First-principles data

Crystal  Space group  Case  Theory  Remark  Result
N replacing O near the interface of an amorphous Al2O3 layer on amorphous InGaZnO4  -  2.6 Å into the amorphous Al2O3 from interface 2, at a site bonded to 2 Al  TASK  one site in one model; a metastable level in HSE06; includes a wider rearrangement of the stack; not converged with the cell's size; an unsure charge correction; its depth differs with its charge; the same calculation in HSE06 missed its lab check  ε(+4/+3) − E_VBM, a-InGaZnO4 1.51 eV
MgZn3Se4  P-43m  In on Mg's site, an ordered alloy  r2SCAN with HSE06 band edges  a further charge may be stable; this method missed its lab check  maximum stable charge state, q_max 1 e; lowest stable charge state q 0.00 e
Al–N oxidation by Br2(aq) in AlN modeled as the Al(OH)2(H2O)-NH2 cluster  -  3 further explicit waters, etchant at 1 mol/L, multistep oxidation  ωB97M-V/SMD//B3LYP-D4  this method missed its lab check; includes the metal's uptake of water; the metal may hold too few waters  Eel(reactant complex) − Eel(separated reactants) -51.9 kJ mol⁻¹; electronic energy of transition state 1 (nitrogen–bromine bond formation) referenced to the infinitely separated reactants 35.1 kJ mol⁻¹; electronic energy of the first intermediate relative to the separated reactants (with the bond whole and no new group other than water on the metal) -50.2 kJ/mol; electronic energy of the second intermediate relative to the separated reactants (with the bond whole and no new group other than water on the metal after the oxidant has split) -72.2 kJ/mol; electronic energy of the product complex relative to the isolated reactants -62.2 kJ mol⁻¹
pristine (001) facet of monoclinic-phase HfO2  -  ordered monolayer of the carboxylic acid C8H8O2 (R-COOH → RCOO* + H*, R = benzyl, H* on a surface anion), 2.53 molecules per nm², 2 per cell  BEEF-vdW on rev-vdW-DF2 geometries  this kind of calculation missed its lab check; such changes were mostly too negative; the surface may rebuild to a lower form; includes a rearrangement of the surface  work function change upon coating (vacuum level shift, no band bending) -1.44 eV
Ge(001)-(2×1) with no spectator adsorbates around the reaction site  -  reaction F* + H* → HF(g) (recombinative desorption) at facing atoms of two dimer rows (Ge-F and Ge-H), 2.56 nm² cell  transition-state theory on HSE06-D3(BJ)//r2SCAN+rVV10  r2SCAN+rVV10 missed its lab check on barriers  base-10 logarithm of the barrier-crossing rate constant in s⁻¹ at 300 °C -2.0; base-10 logarithm of the barrier-crossing rate constant in s⁻¹ at 400 °C 0.3; base-10 logarithm of the barrier-crossing rate constant in s⁻¹ at 500 °C 2.0
α-cristobalite SiO2(101) with a single-silanol density of 4.9 nm⁻²  -  reaction O-AlMe2* + AcOH → O-AlMe(OAc)* + CH4 (co-reactant's ligand exchange; following O-H* + AlMe3 → O-AlMe2* + CH4; the grafted Al is bonded to one O and one OH of the surface), 1.63 nm² cell  RPBE//r2SCAN+rVV10  not checked against measurements  reaction energy from separated reactants to separated products -1.69 eV; reaction energy from separated reactants to separated products at the most favorable site found -1.64 eV; reaction energy ΔE from non-interacting reactants to adsorbed products, desorption not included -1.56 eV; energy of desorption of the volatile reaction product -0.12 eV
calcium and tantalum co-doped Hf0.5Zr0.5O2, monoclinic P21/c polymorph, 6.25% and 12.5% of cation sites respectively  -  stress-free, one quasi-random Hf13Zr13Ta4Ca2O64 cell  r2SCAN+rVV10  not checked against measurements  isotropic aggregate bulk modulus, (KV + KR)/2 176 GPa; isotropic aggregate shear modulus, (GV + GR)/2 96 GPa
the aqueous conversion of [Ce(C6H5O3)(H2O)6]²⁺ (dodecahedral, doublet, ligand bound by 1 carbonyl O and 1 phenolic O) to [Ce(C6H5O3)(H2O)7]²⁺ (dodecahedral, doublet, ligand bound by 1 phenolic O)  -  balanced by liquid water; ligand, in any protonation state: maltolate  r2SCAN-D4/SMD//B3LYP-D4 with no outer waters  not checked against measurements; Ce's f orbital was held fixed, which can move it by several kJ/mol  ΔG° at 25 °C 19.3 kJ mol⁻¹